DFT results

Q: What does hybrid DFT (HSE06) give for Ba5B4O10F2 (C2/c)?
A: The theoretical min. direct gap is 6.36 eV.

Task: estimate the r2SCAN with the gap of HSE06, with independent particles result for Sr8Sb10O27 (No. 148).
Answer: Im(ñ) of the film at 248 nm 0.81 and n_film(248 nm) 2.05

Q: What does hybrid DFT (HSE06) give for Pb4Zr3TiO12 (PZT 75/25) (No. 6)?
A: The clamped-ion dielectric permittivity ε(∞) is 5.24, the lowest zone-centre optical mode frequency is 30 cm^-1 and the highest phonon frequency at Γ with the non-analytical term correction is 781 cm^-1.

Task: estimate the Boltzmann equation in r2SCAN result for CdCuAgSiSe4 (No. 7) (temperature: 300).
Answer: Tr(κL)/3 (r2SCAN, T = 300 K) 1.06 W m-1 K-1, lowest directional κL at 300 K (r2SCAN, phonon BTE) 0.96 W m-1 K-1, κph anisotropy ratio (max/min, 300 K, r2SCAN-BTE) 1.20, ⟨Γ/ω⟩ (phonon BTE, r2SCAN, 300 K) 4.17 % and fraction of the phonon thermal conductivity carried by interband tunneling at 300 K (r2SCAN BTE) 11.76 %